Calculated properties

film of MgSiN₂(100) (Pna2₁) on MoTe₂(0001) (P6₃/mmc) / r²SCAN+rVV10 with HSE06 band edges / valence band offset of MgSiN₂ with respect to MoTe₂: -1.13 eV / conduction band offset of MgSiN₂ with respect to MoTe₂: 3.25 eV
Ag(111)/monolayer PtS₂ / r²SCAN+rVV10 / unrelaxed work of separation W_sep: 0.887 J/m2 / vertical separation d_z at the interface: 2.47 Å / WF of the contact: 4.35 eV / vacuum level with the sheet relative to that without it: 0.660 eV
film of BiVO₄(010) (Pbcn) on GeS(001) (Pnma) / r²SCAN+rVV10 with HSE06 band edges / valence band offset of BiVO₄ with respect to GeS: -2.57 eV / conduction band offset of BiVO₄ with respect to GeS: -0.708 eV
Rh(001) in contact with LiGaO₂(010) / r²SCAN+rVV10 with HSE06 band edges / barrier height Φ_Bn: 1.75 eV
Y₂BiO₂(103) (I4/mmm) with a Mg(0001) (P6₃/mmc) overlayer / r²SCAN+rVV10 / work of separation: 0.982 J/m2 / shortest film–substrate distance: 2.02 Å / contact potential difference Φ(Mg) − Φ(Y₂BiO₂): 0.0854 eV
CuInS₂(103) (I4̄2d) with a CdP₂(100) (Pna2₁) overlayer / r²SCAN+rVV10 / work of separation: 0.869 J/m2 / shortest film–substrate distance: 2.48 Å / interface dipole potential: -1.43 eV
Pt(111) (Fm3̄m)/SrV₂O₆(100) (Pnma) contact / r²SCAN+rVV10 with HSE06 band edges (remark: this method failed a lab check: a barrier's change between two metals on one substrate) / barrier height Φ_Bn: 0.488 eV / barrier height Φ_Bp: 3.72 eV
ZnAl₂O₄(100) (Fd3̄m) with a NaBr(100) (Fm3̄m) overlayer / r²SCAN+rVV10 / work of separation: 0.862 J/m2 / shortest film–substrate distance: 2.17 Å / interface dipole potential: -1.53 eV
amorphous SiO2/HfO2 with an oxide layer of 50% Sr and 50% Zr / r2SCAN meta-GGA (remark: a learned potential made the glass) / threshold-voltage change (ΔV_TH): -0.602 V / thickness gain: 2.55 Å / energy difference ΔE per cation relative to the parent oxide crystal: -0.470 eV
SrSe(100) (Fm3̄m) with an AgSbF₆(100) (Ia3̄) overlayer / r²SCAN+rVV10 / work of separation: 0.790 J/m2 / shortest film–substrate distance: 2.45 Å / interface dipole potential: 0.858 eV
AlOF(210) surface [#62] / r2SCAN meta-GGA / surface energy: 1.19 J/m2
Pm-3m TmTl(110) on Fm-3m Cu(100), fit 3 / r²SCAN+rVV10 / work of separation: 2.56 J/m2 / shortest film–substrate distance: 2.72 Å / contact potential difference Φ(TmTl) − Φ(Cu): -0.712 eV
bilayer with SnO on top of PdS₂ / HSE06 with r²SCAN's spin-orbit shift / computed energy gap of PdS₂: 2.21 eV / computed energy gap of SnO: 3.96 eV
P42/mnm IrO2(100) on Pnnm InS(010) / r²SCAN+rVV10 / shortest film–substrate distance: 2.08 Å / interface dipole potential: -0.233 eV
C2/c Li3TaO4(001) on Fm-3m LaN(100) / r²SCAN+rVV10 / work of separation: 1.12 J/m2 / shortest film–substrate distance: 1.92 Å / interface dipole potential: 1.10 eV
film of SnS(100) (Pnma) on GaAs(111)A (F4̄3m), coincidence cell 3 / r²SCAN+rVV10 with HSE06 band edges / valence band offset of SnS with respect to GaAs: -0.215 eV / conduction band offset of SnS with respect to GaAs: -0.292 eV
R-3m MgCN2(01-12) on I41/a CaMoO4(101) / r²SCAN+rVV10 / work of separation: 0.592 J/m2 / shortest film–substrate distance: 2.12 Å / interface dipole potential: 0.262 eV
In(101) in contact with corundum-type Al₂O₃(0001) / r²SCAN+rVV10 / film–substrate separation: 2.44 Å
Sc₂Te₃(001) (Fddd) with an Ag(110) (Fm3̄m) overlayer / r²SCAN+rVV10 (remark: this method failed a lab check: work of separation) / work of separation: 1.07 J/m2
film of Al₂O₃(0001) (R3̄c) on Ba₃P₂O₈(0001) (R3̄m) / r²SCAN+rVV10 with HSE06 band edges / valence band offset of Al₂O₃ with respect to Ba₃P₂O₈: -0.308 eV / conduction band offset of Al₂O₃ with respect to Ba₃P₂O₈: 0.829 eV
Ti₃InN(110) (Pm3̄m)/Bi₄Si₃O₁₂(110) (I4̄3d) contact / r²SCAN+rVV10 with HSE06 band edges (remark: this method failed a lab check: a barrier's change between two metals on one substrate) / barrier height Φ_Bn: 1.83 eV / barrier height Φ_Bp: 3.00 eV
R-3m Bi2Te3(0001) on F-43m AlSb(111)B / r²SCAN+rVV10 with HSE06 band edges / valence band offset of Bi₂Te₃ with respect to AlSb: 0.0300 eV / conduction band offset of Bi₂Te₃ with respect to AlSb: -1.26 eV
NbB₂(0001) (P6/mmm) with a TaB₂(0001) (P6/mmm) overlayer, coincidence cell 3 / r²SCAN+rVV10 / work of separation: 6.52 J/m2 / shortest film–substrate distance: 2.42 Å / contact potential difference Φ(TaB₂) − Φ(NbB₂): -1.52 eV
Tm(101̄0) (P6₃/mmc)/LaCuO₂(011̄2) (R3̄m) contact / r²SCAN+rVV10 with HSE06 band edges (remark: this method failed a lab check: a barrier's change between two metals on one substrate; 4f levels left out) / barrier height Φ_Bn: 0.657 eV / barrier height Φ_Bp: 3.16 eV
Fm-3m Ag(111) on Pm-3n Nb3Te(111) / r²SCAN+rVV10 / work of separation: 2.56 J/m2 / shortest film–substrate distance: 2.83 Å / contact potential difference Φ(Ag) − Φ(Nb₃Te): 0.988 eV
Sc₄AlN₃ [#194] / r2SCAN meta-GGA / shear modulus μ: 111 GPa / Young's modulus: 267 GPa
MoTe₂(0001) (P6₃/mmc) with a Sm₂O₂S(0001) (P3̄m1) overlayer / r²SCAN+rVV10 / work of separation: 0.388 J/m2 / shortest film–substrate distance: 3.19 Å / interface dipole potential: -0.0767 eV
NbP(101) (I4₁md) with an YPt₃(110) (Pm3̄m) overlayer / r²SCAN+rVV10 / work of separation: 3.97 J/m2 / shortest film–substrate distance: 2.20 Å / contact potential difference Φ(YPt₃) − Φ(NbP): 0.374 eV
P4/mmm NbRu(110) on I4/mcm FeSn2(101) / r²SCAN+rVV10 / work of separation: 3.03 J/m2 / shortest film–substrate distance: 2.61 Å / contact potential difference Φ(NbRu) − Φ(FeSn₂): 0.180 eV
Fm-3m Cs2PtCl6(110) on Fd-3m Ge(110), fit 2 / r²SCAN+rVV10 / work of separation: 0.534 J/m2 / shortest film–substrate distance: 2.23 Å / interface dipole potential: 1.47 eV
monolayer SnSe on TaC(100) / r²SCAN+rVV10 with HSE06 band edges (remark: the sheet didn't stay whole; this method failed a lab check: a barrier's change between two contacts, against spectra) / barrier height Φ_Bn: 0.341 eV / barrier height Φ_Bp: 1.20 eV
P6322 SrTa4O11(10-12) on Pbcn Rh2S3(010) / r²SCAN+rVV10 with HSE06 band edges / valence band offset of SrTa₄O₁₁ with respect to Rh₂S₃: -1.64 eV / conduction band offset of SrTa₄O₁₁ with respect to Rh₂S₃: 2.13 eV